Ge(100)-(2×1), with one H on each dimer atom, N atom (in C4H12NSi; bonded to 2 C and Si) of the adsorbed product of the step Ge-H* + SiH2(NEt2)2 → Ge-SiH2(NEt2)* + HNEt2, coverage 0.78 per nm² by r2SCAN+rVV10 (remark: the product may have lower forms) => bond length N-C 1.46 Å, bond length N-Si 1.71 Å, height above the adsorbate-free surface's top heavy atom 3.2 Å
hydroxylated monoclinic ZrO2(001), with 7.5 bridging OH per nm², N atom (in C9H24N3Zr; bonded to 2 C and Zr, and to Zr of the surface) of the adsorbed product of the step O-H* + Zr(NEtMe)4 → O-Zr(NEtMe)3* + HNEtMe, coverage 0.93 per nm² by r2SCAN+rVV10 (remark: the product may have lower forms) => bond length N-C 1.47 Å, bond length N-Zr 2.20 Å, bond length N-Zr (to the surface) 2.57 Å, height above the adsorbate-free surface's top heavy atom 1.4 Å
HfO2(-111) (monoclinic, fluorinated, F coverage 18.3 nm⁻²), N atom (bonded to 2 C and Sn, and to Hf of the surface; one of 2 alike) of intact adsorbed Sn(NMe2)4, coverage 0.76 per nm² by r2SCAN+rVV10 (remark: the surface is metastable, as it has a lower form; a bond of the surface opens) => bond length N-C 1.49 Å, bond length N-Sn 2.14 Å, bond length N-Hf (to the surface) 2.38 Å, height above the adsorbate-free surface's top heavy atom 1.6 Å
bare cubic TaN(100), distorted, N atom (bonded to 2 C and Ta; one of 3 alike) of intact adsorbed Ta(NMe2)5, coverage 0.65 per nm² by r2SCAN+rVV10 (remark: the thin slab distorts; the surface is metastable, as it has a lower form; partly dissociated, with a bond stretched by over 18%) => bond length N-C 1.45 Å, bond length N-Ta 2.05 Å, height above the adsorbate-free surface's top heavy atom 4.2 Å
clean W(110), N atom (in C2H6N; bonded to 2 C, and to 2 W of the surface) of the adsorbed product of the step Ta(NMe2)5 → Ta(NMe2)4* + NMe2*, coverage 0.88 per nm² by r2SCAN+rVV10 (remark: the product may have lower forms) => bond length N-C 1.46 Å, shortest bond length N-W (to the surface) 2.20 Å, longest bond length N-W (to the surface) 2.24 Å, height above the adsorbate-free surface's top heavy atom 1.8 Å
C [Fd-3m], interstitial N, charge -1, C2v symmetry by HSE06 at r2SCAN's lattice => bond length N-C (the shortest at the defect) 1.275 Å
GaN(10-10), with one F on each top Ga and one H on each top N, N atom (in C8H25HfN4; bonded to 2 C and Hf; one of 3 alike) of reacted Hf(NMe2)4 (turned into C8H25HfN4 (with H from the slab, on F)), coverage 1.01 per nm² by r2SCAN+rVV10 (remark: other products may be lower) => bond length N-C 1.45 Å, bond length N-Hf 2.04 Å, height above the adsorbate-free surface's top heavy atom 3.2 Å
Ir(111) with one fcc-bound O atom per four top-layer Ir atoms (2×2 periodicity), N atom (in C2H7NSi; bonded to 2 C and Si, and to Ir of the surface) of reacted SiH3(NMe2) (split into C2H7NSi (on Ir and O), H (on Ir) and OH (with O from the slab, with no bond to the surface)), coverage 0.98 per nm² by r2SCAN+rVV10 (remark: other products may be lower) => bond length N-C 1.48 Å, bond length N-Si 1.84 Å, bond length N-Ir (to the surface) 2.20 Å, height above the adsorbate-free surface's top heavy atom 1.1 Å
O-precovered Ru(0001) (0.25 ML, hcp sites, 2×2), N atom (bonded to 2 C and Si, and to Ru of the surface; one of 2 alike) of intact adsorbed SiH2(NMe2)2, coverage 0.99 per nm² by r2SCAN+rVV10 (remark: at best metastable, as a reacted form is lower; a bond of the surface opens) => bond length N-C 1.47 Å, bond length N-Si 1.94 Å, bond length N-Ru (to the surface) 2.24 Å, height above the adsorbate-free surface's top heavy atom 1.1 Å
clean NiSi(010) (Pnma setting, b the shortest axis), N atom (bonded to 2 C and Hf, and to Ni of the surface) of intact adsorbed HfCp(NMe2)3, coverage 0.44 per nm² by r2SCAN+rVV10 (remark: the thin slab distorts; the surface is metastable, as it has a lower form) => bond length N-C 1.47 Å, bond length N-Hf 2.12 Å, bond length N-Ni (to the surface) 2.08 Å, height above the adsorbate-free surface's top heavy atom 2.4 Å